Computed values

[PET-OMAD, anharmonic (SCPH), static frequency at 300 K (on a structure that the potential relaxed and DFT didn't)] cubic perovskite caesium tin bromide, temperature: 300: static frequency of the lowest-lying zone-centre optic mode at 300 K by SCPH with a machine-learning interatomic potential = 29 1/cm
[PET-OMAD, anharmonic (SCPH), static frequency at 300 K, on a structure that the potential relaxed and DFT didn't] ScSr2AsO6 (Fm-3m), temperature: 300: static frequency of the lowest-lying zone-centre optic mode at 300 K by SCPH with a machine-learning interatomic potential = -21 1/cm
[PET-OMat, anharmonic (SCPH), static frequency at 300 K, on a structure that the potential relaxed and DFT didn't] YScTe3 (Fddd), temperature: 300: static frequency of the lowest-lying zone-centre optic mode at 300 K by SCPH with a machine-learning interatomic potential = 36 1/cm
[PET-OMAD, anharmonic (SCPH), static frequency at 300 K (on a structure that the potential relaxed and DFT didn't)] RbLiNiF6 (F-43m), temperature: 300: static frequency of the lowest-lying zone-centre optic mode at 300 K by SCPH with a machine-learning interatomic potential = 95 1/cm
[PET-OMAD, anharmonic (SCPH), static frequency at 300 K (on a structure that the potential relaxed and DFT didn't)] KCaF3 (I4/mcm), temperature: 300: static frequency of the lowest-lying zone-centre optic mode at 300 K by SCPH with a machine-learning interatomic potential = -30 1/cm
[PET-MAD, anharmonic (SCPH), static frequency at 300 K, on a structure that the potential relaxed and DFT didn't] Al3GaO6 (R3), temperature: 300: static frequency of the lowest-lying zone-centre optic mode at 300 K by SCPH with a machine-learning interatomic potential = 220 1/cm
[PET-MAD, anharmonic (SCPH), static frequency at 300 K, on a structure that the potential relaxed and DFT didn't] zinc germanium dinitride (Pna21), temperature: 300: static frequency of the lowest-lying zone-centre optic mode at 300 K by SCPH with a machine-learning interatomic potential = 132 1/cm
[PET-OMAD, anharmonic (SCPH), static frequency at 300 K (on a structure that the potential relaxed and DFT didn't)] KF3 (I4/mcm), temperature: 300: static frequency of the lowest-lying zone-centre optic mode at 300 K by SCPH with a machine-learning interatomic potential = 58 1/cm
[PET-MAD, anharmonic (SCPH), static frequency at 300 K, on a structure that the potential relaxed and DFT didn't] Ca2Ti3O8 (C2/m), temperature: 300: static frequency of the lowest-lying zone-centre optic mode at 300 K by SCPH with a machine-learning interatomic potential = 106 1/cm
[PET-MAD, anharmonic (SCPH), static frequency at 300 K, on a structure that the potential relaxed and DFT didn't] Cu3SbS4 (I-42m), temperature: 300: static frequency of the lowest-lying zone-centre optic mode at 300 K by SCPH with a machine-learning interatomic potential = 73 1/cm
[PET-OMAD, anharmonic (SCPH), static frequency at 300 K (on a structure that the potential relaxed and DFT didn't)] BiLiNa2 (Fm-3m), temperature: 300: static frequency of the lowest-lying zone-centre optic mode at 300 K by SCPH with a machine-learning interatomic potential = 93 1/cm
[PET-OMat, anharmonic (SCPH), static frequency at 300 K (on a structure that the potential relaxed and DFT didn't)] NiHgF6 (R-3), temperature: 300: static frequency of the lowest-lying zone-centre optic mode at 300 K by SCPH with a machine-learning interatomic potential = 95 1/cm
[PET-OMAD, anharmonic (SCPH), static frequency at 300 K (on a structure that the potential relaxed and DFT didn't)] Cr3Si-type PtNb3, temperature: 300: static frequency of the lowest-lying zone-centre optic mode at 300 K by SCPH with a machine-learning interatomic potential = 91 1/cm
[PET-OMAD, anharmonic (SCPH), static frequency at 300 K (on a structure that the potential relaxed and DFT didn't)] ZnAu2Zr (Fm-3m), temperature: 300: static frequency of the lowest-lying zone-centre optic mode at 300 K by SCPH with a machine-learning interatomic potential = 83 1/cm
[PET-OMat, anharmonic (SCPH), static frequency at 300 K, on a structure that the potential relaxed and DFT didn't] Ca3SnO (P63/mmc), temperature: 300: static frequency of the lowest-lying zone-centre optic mode at 300 K by SCPH with a machine-learning interatomic potential = 66 1/cm
[PET-MAD, anharmonic (SCPH), static frequency at 300 K, on a structure that the potential relaxed and DFT didn't] ZnMgNF (Imma), temperature: 300: static frequency of the lowest-lying zone-centre optic mode at 300 K by SCPH with a machine-learning interatomic potential = 98 1/cm
[PET-MAD, anharmonic (SCPH), static frequency at 300 K, on a structure that the potential relaxed and DFT didn't] LaCaO2I (Cmcm), temperature: 300: static frequency of the lowest-lying zone-centre optic mode at 300 K by SCPH with a machine-learning interatomic potential = 43 1/cm
[PET-MAD, anharmonic (SCPH), static frequency at 300 K, on a structure that the potential relaxed and DFT didn't] CuNaSe (P4/nmm), temperature: 300: static frequency of the lowest-lying zone-centre optic mode at 300 K by SCPH with a machine-learning interatomic potential = 61 1/cm
[PET-OMat, anharmonic (SCPH), static frequency at 300 K (on a structure that the potential relaxed and DFT didn't)] NiNa2F6 (R-3), temperature: 300: static frequency of the lowest-lying zone-centre optic mode at 300 K by SCPH with a machine-learning interatomic potential = 30 1/cm
[PET-OMAD, anharmonic (SCPH), static frequency at 300 K (on a structure that the potential relaxed and DFT didn't)] LiSbTe2 (R-3m), temperature: 300: static frequency of the lowest-lying zone-centre optic mode at 300 K by SCPH with a machine-learning interatomic potential = 57 1/cm
[PET-MAD, anharmonic (SCPH), static frequency at 300 K, on a structure that the potential relaxed and DFT didn't] ScLiRb2Sb2 (P-4m2), temperature: 300: static frequency of the lowest-lying zone-centre optic mode at 300 K by SCPH with a machine-learning interatomic potential = 62 1/cm
[PET-OMAD, anharmonic (SCPH), static frequency at 300 K, on a structure that the potential relaxed and DFT didn't] CrB-type yttrium monosilicide (Cmcm), temperature: 300: static frequency of the lowest-lying zone-centre optic mode at 300 K by SCPH with a machine-learning interatomic potential = 149 1/cm
[PET-OMAD, anharmonic (SCPH), static frequency at 300 K (on a structure that the potential relaxed and DFT didn't)] CdPbF4 (R-3m), temperature: 300: static frequency of the lowest-lying zone-centre optic mode at 300 K by SCPH with a machine-learning interatomic potential = 58 1/cm
[PET-OMAD, anharmonic (SCPH), static frequency at 300 K (on a structure that the potential relaxed and DFT didn't)] Ba4N2IF (R-3m), temperature: 300: static frequency of the lowest-lying zone-centre optic mode at 300 K by SCPH with a machine-learning interatomic potential = 24 1/cm